Simulation summary

Sc₅Pt₄Li (No. 123), -2.4% isotropic strain within the (001) plane by r2SCAN+rVV10 → density of states within about 0.2 eV of the Fermi level 0.718 states/eV per atom
Pd₅S (No. 12) by r2SCAN meta-GGA → density of states within about 0.2 eV of the Fermi level 0.770 states/eV per atom, shear modulus (Hill average) 36.74 GPa, Young's modulus (Hill average) 102.3 GPa, Poisson's ratio (Hill average) 0.392, longitudinal speed of sound in a polycrystal 4.435 km/s, transverse speed of sound in a polycrystal 1.871 km/s
Au₂Cu₃ (No. 166) by r2SCAN meta-GGA → density of states within about 0.2 eV of the Fermi level 0.286 states/eV per atom
RhPtAgAl (F-43m) by PBEsol+SOC → density of states within about 0.2 eV of the Fermi level 0.680 states/eV per atom
Hf2IrSi2 (P4/mbm) by HSE06 hybrid DFT → density of states within about 0.2 eV of the Fermi level 0.267 states/eV per atom
L21 CrCo₂Ge, -3% isotropic strain within the (110) plane by MS2 → density of states within about 0.2 eV of the Fermi level 0.367 states/eV per atom, mean Fermi velocity 3.499 10⁵ m/s, spin polarisation near the Fermi level 99.92 %, largest spin moment on one atom 1.994 μB, energy relative to the unstrained cell 33.37 meV/atom, mean in-plane stress, positive in tension -16.25 GPa
Sn₃Ge₂ (No. 8), applied [100]–[010] shear of +1.2% by DFT-LDA → density of states within about 0.2 eV of the Fermi level 0.427 states/eV per atom
In3AlP4 (R-3m) by DFT-LDA (remark: doubtful) → density of states within about 0.2 eV of the Fermi level 0.495 states/eV per atom
Sn₅Ge₂C₃ (No. 160) by DFT (PBEsol) → density of states within about 0.2 eV of the Fermi level 0.221 states/eV per atom
UPd₅Al₂ (No. 139), +2.25% isotropic strain within the (110) plane by HSE06 hybrid DFT → density of states within about 0.2 eV of the Fermi level 0.227 states/eV per atom, spin polarisation near the Fermi level 4.58 %
Fe6MnGe (P4/mmm) by DFT (PBEsol) → density of states within about 0.2 eV of the Fermi level 1.068 states/eV per atom, spin polarisation near the Fermi level 20.50 %, largest spin moment on one atom 2.453 μB
Hf₂InN (No. 160) by AM05 → density of states within about 0.2 eV of the Fermi level 0.371 states/eV per atom, mean Fermi velocity 4.685 10⁵ m/s
CoNi₈ (No. 139) by DFT-LDA → density of states within about 0.2 eV of the Fermi level 1.451 states/eV per atom, spin polarisation near the Fermi level -77.35 %, largest spin moment on one atom 1.697 μB
Ga₂Al₂N₃P (No. 160), (0001) in-plane biaxial strain of +1%, no out-of-plane cell relaxation by SG4 → density of states within about 0.2 eV of the Fermi level 0.086 states/eV per atom
Pt₂Zr₂O (No. 123) by SCAN → density of states within about 0.2 eV of the Fermi level 0.659 states/eV per atom
Cd2Sn2STe3 (Pmmm) by DFT (PBEsol) → density of states within about 0.2 eV of the Fermi level 0.226 states/eV per atom